Calculated properties

r²SCAN+rVV10 predicts that one triplet O2 molecule in non-crystalline La<sub>2</sub>Si<sub>2</sub>O<sub>7</sub> (at one cell's lowest site, centred 2.67 Å from the nearest atom of the undisturbed glass, closest contact O to O 2.65 Å, at rest) (remark: a learned potential made the glass; the search can miss sites where the gas takes an electron or reacts) has a QTAIM charge of the molecule of -0.06 e, a guest-to-free-molecule spin moment ratio of 0.97, a bond length of the molecule of 1.224 Å, a displacement of the most displaced atom of the amorphous host of 0.11 Å and a strain energy stored in the glass of 0.07 eV.

r²SCAN+rVV10 predicts that O2 adsorbed on bare zinc-blende ZnS(110) (coverage 0.82 per nm², intact) has a surface deformation energy of 0.01 eV, a molecular deformation energy on adsorption of 0.00 eV, an interaction energy between the distorted adsorbate and distorted surface of -0.21 eV, a nonlocal vdW term of the adsorption energy of -0.10 eV, a change in vibrational zero-point energy (ZPE) due to adsorption of 0.02 eV and a highest normal-mode wavenumber of the adsorbate in the harmonic approximation of 1604 1/cm.

r²SCAN+rVV10 gives the reaction NH3(g) → N(surface) + 3/2 H2(g) on N-covered Ru(10-10) at a coverage of 17.4 N atoms/nm², starting from the clean surface (0.92 nm² cell) (remark: this method missed its lab check; a rebuilt layer, which a real surface needn't reach; r2SCAN+rVV10's magnetism here may be an artefact) a cumulative average reaction energy up to this coverage, starting from zero of 0.81 eV.

HSE06 predicts that Re on Ti's site in rutile TiO2 (P42/mnm) (net spin 3 μB at charge 0 and 4 μB at charge -1) (remark: the spin is unsure; depends on the cell's size; such energies were too low in their lab check) has a vertical defect-to-conduction-band transition energy, initial charge -1 of 1.20 eV.

r2SCAN predicts that O on As's site in zinc-blende AlAs (F-43m) (charge -1, Cs symmetry, local vibrational mode: the 4th highest of 8, in a phonon gap) (remark: its lab check passed, but had no case like this) has a harmonic frequency of 270 1/cm and a harmonic vibrational frequency with ¹⁸O substituted for ¹⁶O at the defect O atom of 267 1/cm.

PBEsol on rescaled r²SCAN geometries predicts that interstitial S in TaSi2 (P6222) (another low site, S next to 4 Si and 3 Ta, host Si displaced off the lattice sites, 0.83 Å from the nearest ideal Si site) (remark: not checked against measurements) has an energy relative to r2SCAN's most stable site (S next to 3 Si and 4 Ta, host Si displaced off the lattice sites), without zero-point energy of 0.07 eV.

DD-r²SCAN gives a pair made of interstitial Li and N substituting for O in zinc monoxide (in its lowest form at each charge) (remark: not checked against measurements) a minimum principal component of the elastic dipole tensor for q = 0 (positive = expansive) of 5.1 eV, a median of the three elastic dipole tensor eigenvalues for the defect with charge 0 (positive when the crystal tends to expand) of 5.2 eV and a maximum eigenvalue of the elastic dipole tensor P<sub>ij</sub> for q = 0 (positive = expansive) of 6.0 eV.

binary-encounter-Bethe (BEB) theory on G0W0 levels//ωB97X-D3(BJ) predicts that gaseous HfCl3(NMe2) (name: trichloro(dimethylamido)hafnium) (remark: not checked against measurements) has a total electron-impact ionization cross section at the peak of 22.5 Å² and a peak position of the electron-impact ionization cross section of 71 eV.

rev-vdW-DF2 gives the band of the rock of CH3 bonded to Si (mixed with the motion of the slab's own bonds; the 3rd highest in wavenumber of 3 such; one mode per cell) at the reacting site after the step O-H* + SiMe3(NMe2) → O-SiMe3* + HNMe2 on α-cristobalite SiO2(101) with 4.9 single silanols per nm² (1.6 nm² cell) (remark: not checked against measurements; the product may have lower forms; less sure, as it couples to atoms that were held) an out-of-plane IR intensity per cell of 0.1 km/mol.

HSE06 gives a pair made of Si substituting for Zr and C substituting for O in monoclinic zirconium(IV) oxide (charge -1, spin 1/2, on the O site with 4 Zr at a mean 2.21 Å, about C1 symmetry, nucleus: Zr with 6 O at 2.03 to 2.35 Å and 1 C at 2.35 Å, 2.35 Å from the atom with the most spin) (remark: this charge is never the stable one; the isotropic part lacks core polarization) a ⁹¹Zr anisotropic hyperfine coupling constant b (A∥ = a + 2b) of -3.52 MHz.

HISS predicts that interstitial Ta in sapphire (aluminum(III) oxide) (net spin 0 μB at charge +3 and 1 μB at charge +2, in a metastable form at charge +2) (remark: one charge is never the lowest (negative U); it has rearranged away from the named sites; such values missed their lab check) has a 0 K emission peak width (FWHM) for capture of a CBM electron by the +3 charge state of 0.70 eV and a 0 K emission peak width (FWHM) for capture of a VBM hole by the +2 charge state of 0.71 eV.

transition-state theory on r²SCAN+rVV10 predicts that the reaction Zn(C2H5)2(g) + NH2* → NH(ZnC2H5)* + C2H6(g) (exchange with a surface group; the two bonds swap partners) at a surface Al atom on otherwise clean AlN(10-10) surface (a neighbouring N bears H, 1.23 nm² cell) (remark: not checked against measurements; a barrierless path may exist; a higher saddle may lie on the way; a lower path may exist; the products lie above the transition state; the saddle covers only a later part of the step) has a log₁₀ of the barrier-crossing rate constant (s⁻¹) starting from the initial state at 1100 °C of 9.5, a log₁₀ of the barrier-crossing rate constant (s⁻¹) starting from the initial state at 1350 °C of 10.0 and a log₁₀ of the barrier-crossing rate constant (s⁻¹) starting from the initial state at 1600 °C of 10.4.

r2SCAN gives an O atom (bonded to 3 Ga; 3.65 Å from the defect) at interstitial H (charge +1; as a hydroxyl; nearest metals Ga at 2.4 Å, Ga at 2.5 Å, In at 2.5 Å, Ga at 2.7 Å and Ga at 3.3 Å) in indium gallium oxide (amorphous, 1 In per 5 Ga) (remark: not checked against measurements; a learned potential made the glass; without the cell's charged background, about 0.2 eV higher per unit of positive charge; with the core hole its sign may differ) an initial-state O 1s core-level binding energy shift relative to the O average in the defect-free film of 0.33 eV and an O 1s binding energy shift in the initial-state approximation, relative to the same atom without the defect of 0.00 eV.

HSE06 on r²SCAN geometries gives an O atom (bonded to 3 In and 1 Zn at 2.12 to 2.19 Å) in non-crystalline In–Ga–Zn oxide with [In]:[Ga]:[Zn] = 5:1:3 (defect-free, quenched sample 5) (remark: such values missed their lab check; a learned potential made the glass) a NQCC C_Q for ¹⁷O of 2.26 MHz.

LAK on r²SCAN geometries predicts that an O atom (of a hydroxyl; neighbours Ga at 2.05 Å (which has 5 O), In at 2.25 Å (3 O), In at 2.28 Å (6 O); H at 1.021 Å; 1.02 Å from the defect) at interstitial H (charge -1; as a hydroxyl; nearest metals Ga at 2.3 Å, Ga at 2.5 Å, In at 2.6 Å, In at 3.1 Å and In at 3.2 Å) in non-crystalline In–Ga–Zn oxide with [In]:[Ga]:[Zn] = 3:2:1 (remark: such values missed their lab check; a learned potential made the glass; metals trap two of the electrons, and in HSE06 such forms are almost never as stable as charge +1; includes a lasting rearrangement of the glass; the sign means little, as η is near 1) has a NQCC C_Q for ¹⁷O of -5.38 MHz and a quadrupole asymmetry parameter η of 0.84.

rev-vdW-DF2 gives AsH<sub>3</sub>(ads) on clean Ni(111) (coverage 1.20 per nm², reacted: split into As (on Ni) and 3 × H (on Ni), 3 As-H bonds opened) (remark: the same calculation in r2SCAN+rVV10 missed its lab check; other products may be lower) a reaction energy for chemisorption from the gas, with reaction at the surface (negative = exothermic) of -3.60 eV.